DFT results

[PBE+D3(BJ)] ZnAlGaP2I2, sheet (remark: doubtful: it includes the strain energy of another functional's geometry): energy of mixing from ZnAl2P2I2 and ZnGa2P2I2 as such sheets = -2.580 meV/atom